Simulation summary

crystal; functional; remark; result
amorphous SiAlCaMgON (20.5 at.% Si, 12.3 at.% Al, 4.1 at.% Ca, 4.1 at.% Mg, 41.2 at.% O and 17.7 at.% N); r2SCAN+rVV10; a learned potential made the glass; "density 2.830 g/cm³; Young's modulus 128 GPa; mean coordination of the cations 4.31; mean bond length 1.861 Å; formation energy -2.48 eV/atom"
amorphous IGZO (Zn:In:Ga = 55:24:21); r2SCAN+rVV10; a learned potential made the glass; "density 5.777 g/cm³; Young's modulus 96.6 GPa; mean coordination of the cations 4.49; mean bond length 2.010 Å; formation energy -1.70 eV/atom"
amorphous silicon boron zinc oxide (B/(Si+B+Zn) = 0.36, Zn/(Si+B+Zn) = 0.1); r2SCAN+rVV10; a learned potential made the glass; "density 2.351 g/cm³; Young's modulus 51.6 GPa; mean coordination of the cations 3.66; mean bond length 1.584 Å; formation energy -2.71 eV/atom"
Mo-Ti-Y glass (21 at.% Ti and 15 at.% Y, balance Mo); DFT-r2SCAN; a learned potential made the glass; "density 7.681 g/cm³; mean coordination 12.7; mean bond length 2.992 Å; formation energy 0.249 eV/atom"
amorphous silicon phosphorus titanium oxide (P/(Si+P+Ti) = 0.25, Ti/(Si+P+Ti) = 0.25); r2SCAN+rVV10; a learned potential made the glass; "density 2.535 g/cm³; Young's modulus 61.0 GPa; mean coordination of the cations 4.26; mean bond length 1.677 Å; formation energy -2.86 eV/atom"
amorphous HfAlYON (21.7 at.% Hf, 11.6 at.% Al, 6.8 at.% Y, 37.7 at.% O and 22.2 at.% N); r2SCAN+rVV10; a learned potential made the glass; "density 7.392 g/cm³; Young's modulus 145 GPa; mean coordination of the cations 5.46; mean bond length 2.102 Å; formation energy -2.82 eV/atom"
amorphous SiAlBON (24.9 at.% Si, 11.1 at.% Al, 3.6 at.% B, 38.1 at.% O and 22.4 at.% N); r2SCAN+rVV10; a learned potential made the glass; "density 2.735 g/cm³; Young's modulus 137 GPa; mean coordination of the cations 3.97; mean bond length 1.707 Å; formation energy -2.21 eV/atom"
amorphous indium aluminum zinc oxide (Al/(In+Al+Zn) = 0.22, Zn/(In+Al+Zn) = 0.07); r2SCAN+rVV10; a learned potential made the glass; "density 6.159 g/cm³; Young's modulus 116 GPa; mean coordination of the cations 5.33; mean bond length 2.086 Å; formation energy -2.08 eV/atom"
amorphous Zn33Sn26In21Ga20 oxide; r2SCAN+rVV10; a learned potential made the glass; "density 6.084 g/cm³; Young's modulus 105 GPa; mean coordination of the cations 5.10; mean bond length 2.039 Å; formation energy -1.76 eV/atom"
amorphous Si53Al47 oxynitride with 39% N; r2SCAN+rVV10; a learned potential made the glass; "density 2.951 g/cm³; Young's modulus 171 GPa; mean coordination of the cations 4.16; mean bond length 1.761 Å; formation energy -2.27 eV/atom"
amorphous Sb-Se-Ge (33 at.% Se and 30 at.% Ge, balance Sb); r2SCAN+rVV10; a learned potential made the glass; "density 5.331 g/cm³; Young's modulus 29.9 GPa; mean coordination 3.06; mean bond length 2.627 Å; formation energy -0.0162 eV/atom"
amorphous Si40Hf35Zr25 oxynitride with 47% N; r2SCAN+rVV10; a learned potential made the glass; "density 6.096 g/cm³; Young's modulus 140 GPa; mean coordination of the cations 5.12; mean bond length 2.002 Å; formation energy -2.41 eV/atom"
amorphous Si88B12 oxynitride with 55% N; r2SCAN+rVV10; a learned potential made the glass; "density 2.711 g/cm³; Young's modulus 163 GPa; mean coordination of the cations 3.89; mean bond length 1.675 Å; formation energy -1.76 eV/atom"
amorphous Si36B35Al29 oxide; r2SCAN+rVV10; a learned potential made the glass; "density 2.313 g/cm³; Young's modulus 61.8 GPa; mean coordination of the cations 3.72; mean bond length 1.599 Å; formation energy -2.85 eV/atom"
amorphous IGTO (Ga:In:Sn = 39:34:27); r2SCAN+rVV10; a learned potential made the glass; "density 6.285 g/cm³; Young's modulus 119 GPa; mean coordination of the cations 5.36; mean bond length 2.040 Å; formation energy -1.86 eV/atom"
amorphous AlHfON (20.1 at.% Al, 17.1 at.% Hf, 59.7 at.% O and 3.1 at.% N); r2SCAN+rVV10; a learned potential made the glass; "density 6.545 g/cm³; Young's modulus 156 GPa; mean coordination of the cations 5.38; mean bond length 1.976 Å; formation energy -3.35 eV/atom"
amorphous Hf48Zr35Si17 oxynitride with 47% N; r2SCAN+rVV10; a learned potential made the glass; "density 7.433 g/cm³; Young's modulus 155 GPa; mean coordination of the cations 5.70; mean bond length 2.098 Å; formation energy -2.60 eV/atom"
amorphous S-Sb-Ge-As (23 at.% Sb, 14 at.% Ge and 5 at.% As, balance S); r2SCAN+rVV10; a learned potential made the glass; "density 3.626 g/cm³; Young's modulus 17.4 GPa; mean coordination 2.59; mean bond length 2.394 Å; formation energy -0.206 eV/atom"
amorphous Zr-Hf-Ge-O (cation ratio Zr:Hf:Ge = 65:27:8); r2SCAN+rVV10; a learned potential made the glass; "density 6.478 g/cm³; Young's modulus 120 GPa; mean coordination of the cations 6.33; mean bond length 2.108 Å; formation energy -3.51 eV/atom"
amorphous Si25As5Se70; r2SCAN+rVV10; a learned potential made the glass; "density 3.483 g/cm³; Young's modulus 11.5 GPa; mean coordination 2.55; mean bond length 2.312 Å; formation energy -0.312 eV/atom"
amorphous aluminum phosphorus boron silicon oxide (P/(Al+P+B+Si) = 0.27, B/(Al+P+B+Si) = 0.26, Si/(Al+P+B+Si) = 0.16); r2SCAN+rVV10; a learned potential made the glass; "density 2.296 g/cm³; Young's modulus 54.2 GPa; mean coordination of the cations 3.79; mean bond length 1.585 Å; formation energy -2.75 eV/atom"
amorphous silicon boron lanthanum oxide (B/(Si+B+La) = 0.34, La/(Si+B+La) = 0.15); r2SCAN+rVV10; a learned potential made the glass; "density 2.961 g/cm³; Young's modulus 58.3 GPa; mean coordination of the cations 4.10; mean bond length 1.781 Å; formation energy -2.95 eV/atom"
amorphous Se-Ge-Si-Te (31 at.% Ge, 28 at.% Si and 8 at.% Te, balance Se); r2SCAN+rVV10; a learned potential made the glass; "density 4.145 g/cm³; Young's modulus 40.0 GPa; mean coordination 3.18; mean bond length 2.420 Å; formation energy -0.0743 eV/atom"
amorphous hafnium aluminum lanthanum silicon oxide (Al/(Hf+Al+La+Si) = 0.44, La/(Hf+Al+La+Si) = 0.05, Si/(Hf+Al+La+Si) = 0.05); r2SCAN+rVV10; a learned potential made the glass; "density 6.616 g/cm³; Young's modulus 146 GPa; mean coordination of the cations 5.52; mean bond length 2.007 Å; formation energy -3.49 eV/atom"
amorphous Se-Ge-Te-As (25 at.% Ge, 18 at.% Te and 14 at.% As, balance Se); r2SCAN+rVV10; a learned potential made the glass; "density 4.622 g/cm³; Young's modulus 18.3 GPa; mean coordination 2.65; mean bond length 2.468 Å; formation energy -0.0886 eV/atom"
amorphous hafnium indium tin zinc oxide (In/(Hf+In+Sn+Zn) = 0.3, Sn/(Hf+In+Sn+Zn) = 0.2, Zn/(Hf+In+Sn+Zn) = 0.2); r2SCAN+rVV10; a learned potential made the glass; "density 7.474 g/cm³; Young's modulus 118 GPa; mean coordination of the cations 5.60; mean bond length 2.092 Å; formation energy -2.38 eV/atom"
amorphous Fe66B24C10; DFT-r2SCAN; a learned potential made the glass; "density 7.052 g/cm³; mean coordination 11.4; mean bond length 2.383 Å; formation energy 0.0811 eV/atom"
amorphous Sc49Hf36La15 oxide; r2SCAN+rVV10; a learned potential made the glass; "density 6.379 g/cm³; Young's modulus 133 GPa; mean coordination of the cations 6.16; mean bond length 2.168 Å; formation energy -3.77 eV/atom"
amorphous As24Se76; r2SCAN+rVV10; a learned potential made the glass; "density 4.328 g/cm³; Young's modulus 12.7 GPa; mean coordination 2.23; mean bond length 2.403 Å; formation energy 0.0174 eV/atom"
amorphous AlBaON (39.4 at.% Al, 5.9 at.% Ba, 33.9 at.% O and 20.8 at.% N); r2SCAN+rVV10; a learned potential made the glass; "density 3.600 g/cm³; Young's modulus 142 GPa; mean coordination of the cations 4.65; mean bond length 2.067 Å; formation energy -2.45 eV/atom"
Fe-Y-P glass (21 at.% Y and 20 at.% P, balance Fe); DFT-r2SCAN; a learned potential made the glass; "density 5.860 g/cm³; mean bond length 2.761 Å; formation energy -0.370 eV/atom"
amorphous tantalum zirconium yttrium oxide (Zr/(Ta+Zr+Y) = 0.43, Y/(Ta+Zr+Y) = 0.14); r2SCAN+rVV10; a learned potential made the glass; "density 6.642 g/cm³; Young's modulus 115 GPa; mean coordination of the cations 6.22; mean bond length 2.097 Å; formation energy -3.40 eV/atom"